Calculations on Ni2Bi2S3Se3 in R3 with optB88-vdW yield a formation energy from the elements of -0.28 eV/atom.
With PET-OMat-S (machine-learned potential), we obtain for AuIn<sub>2</sub>Sn<sub>2</sub> in C2/c, no. 15 (+2.4% uniaxial strain parallel to [001]) an average volume per atom of 26.1 Å3/atom.
Calculations on Ti<sub>4</sub>FeS<sub>8</sub> in C2/m, no. 12 (under 2.5 GPa) with LDA yield a calculated VBM–CBM gap of 0.00 eV.
Calculations on Ti<sub>3</sub>C<sub>2</sub>Si in P6<sub>3</sub>/mmc, no. 194 (+0.8% (0001) biaxial strain) with PBE yield an a of 3.099 Å, a cell parameter along the c axis of 17.66 Å, a density of 4.427 g/cm^3, an average nearest-neighbor distance of 2.218 Å, a shortest bond length from Si to its first coordination sphere of 2.709 Å and a maximum first-shell bond length around silicon of 2.709 Å. Experiment gives unstrained Ti3C2Si (P63/mmc) a = 3.07, c = 17.67 Å and a density of 4.51 g/cm³ (theoretical (fully dense)).
With r2SCAN+D3(BJ)-ATM, we obtain for delta-GaSe in P63mc (+2.4% biaxial strain in the (0001) plane) a minimum optical phonon frequency ω<sub>min</sub> at the Γ point (imaginary modes negative) of 12.11 cm⁻¹.
With SevenNet-0 (machine-learned potential), we obtain for PbTi<sub>2</sub>ZrO<sub>6</sub> in P4/mmm, no. 123 a minimum optical phonon frequency ω<sub>min</sub> at the Γ point (imaginary modes negative) of -203.9 cm⁻¹.
Calculations on ordered PbS<sub>0.5</sub>Se<sub>0.5</sub> in Amm2, no. 38 with rVV10 yield a m<sub>h</sub>* (harmonic average over directions) of 0.228 m₀.
With PBEsol, we obtain for Ba<sub>3</sub>Lu<sub>2</sub>S<sub>6</sub> in I4/mmm, no. 139 a m<sub>h</sub>* (harmonic average over directions) of 0.620 m₀.